Simulation summary

DD-PBE0 gives Li$_2$TlAlSe$_4$ [I$\bar{4}$, tetragonal] (ε$_{biax}$ = -3% in the (001) plane) a calculated band gap E$_g$ of 2.43 eV.
r2SCAN meta-GGA gives Mg$_2$Cd$_2$ZnS$_5$ [Imm2, orthorhombic] a calculated band gap E$_g$ of 2.52 eV.
r2SCANh predicts that MgZn$_6$O$_7$ [Imm2, orthorhombic] has a calculated band gap E$_g$ of 2.29 eV.
TM gives ZnInAsSe [R3m, rhombohedral] (ε$_{biax}$ = -1% in the (0001) plane) a calculated band gap E$_g$ of 0.36 eV.
DD-RSH-CAM predicts that NiSiO$_3$ [R$\bar{3}$, rhombohedral] has a calculated band gap E$_g$ of 7.75 eV.
HSE06 hybrid DFT gives Al$_4$GeHfO$_{10}$ [Amm2, orthorhombic] (pressurized to 10 GPa) a calculated band gap E$_g$ of 6.25 eV.
OFR2 predicts that CaNbP [P4/nmm, tetragonal] (cell parameters taken from CaZrP) has a calculated band gap E$_g$ of 0.00 eV.
r2SCAN+D3(BJ)-ATM predicts that Sc$_3$In$_3$GaN$_7$ [R3m, rhombohedral] (+1% (0001) biaxial strain, out-of-plane dimension fixed) has a calculated band gap E$_g$ of 1.07 eV.
HSE06 hybrid DFT gives BeZnSe$_2$ [P$\bar{4}$m2, tetragonal] a calculated band gap E$_g$ of 3.52 eV.
HSE06 hybrid DFT predicts that Na4Ag2BrCl5 [Cmmm] has a calculated band gap E$_g$ of 3.12 eV.
HSE06 hybrid DFT predicts that CdIn$_4$Sb$_4$Se [R3m, rhombohedral] has a calculated band gap E$_g$ of 0.27 eV.
GGA-PBEsol predicts that MgSc2Zr [P4mm] has a calculated band gap E$_g$ of 0.00 eV.
M06 predicts that Al2CO [R-3m] (+2% biaxial strain in the (11-20) plane) has a calculated band gap E$_g$ of 2.39 eV.
r2SCAN0 predicts that SnGeSi4 [I-4m2] (-2.25% biaxial strain in the (001) plane, other dimensions held) has a calculated band gap E$_g$ of 1.45 eV.
GW (G₀W₀@HSE06) gives CsRbS [P4$_2$/mmc, tetragonal] a calculated band gap E$_g$ of 3.52 eV.
HSE06 hybrid DFT predicts that Al5P2As2Sb [I-4m2] (on the lattice of Ga5P2As2Sb) has a calculated band gap E$_g$ of 1.51 eV.
r2SCAN-L gives TiAl3-type Pd$_3$In [I4/mmm, tetragonal] a calculated band gap E$_g$ of 0.00 eV.
HSE06 hybrid DFT predicts that Cu$_2$ZnGeSe$_2$STe [P1, triclinic] has a calculated band gap E$_g$ of 0.78 eV.
HSE06 hybrid DFT gives Pb$_2$MgSnTe$_4$ [R3m, rhombohedral] a calculated band gap E$_g$ of 0.61 eV.
HSE06 hybrid DFT predicts that CuInBi [P6$_3$mc, hexagonal] (cell parameters taken from AuInBi) has a calculated band gap E$_g$ of 0.00 eV.
DFT-LDA predicts that AlBN$_2$ [P$\bar{4}$m2, tetragonal] (+1.5% (110) biaxial strain, out-of-plane dimension fixed) has a calculated band gap E$_g$ of 3.00 eV.
TM predicts that HfSnO$_4$ [Cmmm, orthorhombic] (pressurized to 2.5 GPa) has a calculated band gap E$_g$ of 2.58 eV.
HSE06 hybrid DFT gives Pb2Zn3Se3Te2 [R3m] a calculated band gap E$_g$ of 0.98 eV.
HSE06 hybrid DFT predicts that half-Heusler TiPtGe [F-43m] (-1% uniaxial strain along [001]) has a calculated band gap E$_g$ of 1.62 eV.
r2SCAN meta-GGA gives TiHfSi$_2$ [Pmc2$_1$, orthorhombic] a calculated band gap E$_g$ of 0.00 eV.
GW (G₀W₀@r2SCAN) gives NaLiZrSe$_3$ [C2/m, monoclinic] a calculated band gap E$_g$ of 2.22 eV.
HSE06 hybrid DFT predicts that Ti4C2SbP [P-6m2] has a calculated band gap E$_g$ of 0.00 eV.
GGA-PBEsol gives TiNbNi$_2$Zn$_2$ [P$\bar{3}$m1, trigonal] (+1% uniaxial deformation along [1$\bar{1}$00]) a calculated band gap E$_g$ of 0.00 eV.
TPSSh gives In$_4$S$_4$TeSe [Imm2, orthorhombic] ([010]–[001] shear strain: +4.5%) a calculated band gap E$_g$ of 2.33 eV.
DD-RSH-CAM gives In$_4$S$_2$Te$_3$Se [P1, triclinic] (+2% (010) biaxial strain, out-of-plane dimension fixed) a calculated band gap E$_g$ of 2.22 eV.
HSE06 hybrid DFT predicts that La$_6$As$_2$Se$_3$S [C2, monoclinic] has a calculated band gap E$_g$ of 0.00 eV.
HSE06 hybrid DFT predicts that Li$_3$MoO$_3$F$_3$ [R3, rhombohedral] (pressurized to 3 GPa) has a calculated band gap E$_g$ of 5.66 eV.